According to GGA-PBEsol, a (0001) film of Cu (about 10 Å thick) has a WF of 4.94 eV.

According to GGA-PBE, Bi on the Nb site (Bi(Nb)) in a sheet of NbSSe (x_Bi = 8.33%) (remark: doubtful) has a WF of 6.01 eV.

At the PBE+D3(BJ) level, a nanosheet of monoclinic SnNbS4 (#10) (N = 2 layers) shows a WF of 5.72 eV.

According to GGA-PBEsol, the neutral Se vacancy (V(Se)) (next to 3 Ti) in a sheet of SnTi3Se8 (calculated in a cell of 36 atoms) (remark: doubtful) has a WF of 5.17 eV.

At the WC level, a tetragonal Al2CuNi(110) slab (#123) (thickness t = 4.1 Å) shows a WF of 4.76 eV.

According to GGA-PBEsol, a (100) slab of MoO2 (~9 Å thick) has a WF of 4.56 eV.

At the GGA-PBEsol level, the (11-20) surface of Pb2SSe (R-3m) (6.4 Å film) shows a WF of 4.38 eV.

At the GGA-PBE level, a B2 FeCo(110) slab (thickness t = 9.9 Å) shows a WF of 4.84 eV.